First-principles data

BaCaMg4P4 (space group P2/m), +1% biaxial strain in the (100) plane; GGA-PBEsol; volume per atom 23.2 Å³ per atom
SrCaZr2O6 (space group Imm2), at 15 GPa; GGA-PBE; volume per atom 12.8 Å³ per atom